Computed values

Compound  Space group  Case  Theory  Remark  Formation energy relative to that of P on Rh's site [eV]
rhodium silicide  Pnma, orthorhombic  P on Si's site near Si on Rh's site  r²SCAN  not checked against measurements  -0.25